At the r²SCAN+rVV10 with HSE06 band edges level, the cubic CoSi(100)/tetragonal PtS(101) contact (remark: this method failed a lab check: a barrier's change between two metals on one substrate) shows an electron barrier of 0.75 eV and a hole barrier of 0.82 eV.
According to r²SCAN with HSE06 band edges, a film of OsO$_{2}$ on AlN(0001) (remark: this method failed its lab check) has an electron barrier of 3.96 eV and a hole barrier of 1.65 eV.
At the r²SCAN with HSE06 band edges level, a film of Y$_{5}$Ge$_{3}$ on Si(100) shows an electron barrier of 0.06 eV and a hole barrier of 1.06 eV.
At the r²SCAN with HSE06 band edges level, a film of NbNi$_{3}$ on Cd$_{2}$SeTe(001) (remark: this method failed its lab check) shows an electron barrier of -0.01 eV and a hole barrier of 1.11 eV.
At the r²SCAN with HSE06 band edges level, a film of Pb on CdSe(10$\bar{1}$0) (remark: this method failed a lab check: a barrier's change between two contacts on one III–V crystal; this method failed a lab check: a barrier's change between two nitrides or other such compounds on Si or Ge) shows an electron barrier of -0.17 eV and a hole barrier of 1.59 eV.
According to r²SCAN+rVV10 with HSE06 band edges, the orthorhombic ScGe$_{2}$(010)/orthorhombic Ba$_{3}$GeO(010) contact (remark: this method failed a lab check: a barrier's change between two metals on one substrate) has an electron barrier of 0.67 eV and a hole barrier of -0.09 eV.
According to r²SCAN with HSE06 band edges, a film of Yb$_{3}$Ge$_{5}$ on 4H-SiC(000$\bar{1}$) (remark: this method failed its lab check) has an electron barrier of 2.59 eV and a hole barrier of 0.54 eV.
According to r²SCAN with HSE06 band edges, a film of TaSi$_{2}$ on Si(100), with interfacial Bi (remark: this method failed its lab check) has an electron barrier of 0.49 eV and a hole barrier of 0.63 eV.
At the r²SCAN+rVV10 with HSE06 band edges level, the cubic Pd(111)/orthorhombic Ba$_{2}$ZnSb$_{2}$(010) contact (remark: this method failed a lab check: a barrier's change between two metals on one substrate) shows an electron barrier of 0.33 eV and a hole barrier of 0.29 eV.
According to r²SCAN with HSE06 band edges, a film of Pb on Si(111) has an electron barrier of 0.82 eV and a hole barrier of 0.30 eV. Experiment gives Pb on Si a Schottky barrier for electrons of 0.61 eV (single crystal, (111) face, zero-bias barrier, vacuum-cleaved surface, J/V and photoelectric) and a Schottky barrier for holes of 0.56 eV (p-type).
According to r²SCAN+rVV10 with HSE06 band edges, the cubic PdCu$_{3}$(100)/tetragonal BaHfN$_{2}$(001) contact (remark: this method failed a lab check: a barrier's change between two metals on one substrate) has an electron barrier of 1.19 eV and a hole barrier of 0.95 eV.
At the r²SCAN+rVV10 with HSE06 band edges level, the AuIn$_{2}$(111)–1L-MoSe$_{2}$ interface (remark: this method failed a lab check: a barrier's change between two contacts, against spectra) shows an electron barrier of 0.639 eV and a hole barrier of 1.166 eV.